Crystal & Case & Theory & Remark & Density of atomic contacts across the interface between film-side Ga and electrode-side O [per nm²] & Length of the shortest contact between gallium in the film and oxygen in the electrode [angstrom] & ⟨d⟩ of Ga(film)–O(electrode) contacts [angstrom] & Density of atomic contacts across the interface between film-side Ga and electrode-side Ni [per nm²] & Length of the shortest contact between gallium in the film and nickel in the electrode [angstrom] & ⟨d⟩ of Ga(film)–Ni(electrode) contacts [angstrom] \\
\hline
a shorted capacitor of wurtzite GaN (0001) between NiO2-ended LaNiO3(001) electrodes & 8 cation planes thick, cubic perovskite LaNiO3 strained to fit the film, single domain, at the interface that the polarization points toward & r²SCAN+rVV10 & not checked against measurements; an electrode reconstructed; an interface reacted & 11.4 & 1.89 & 1.94 & 13.7 & 2.43 & 2.65 \\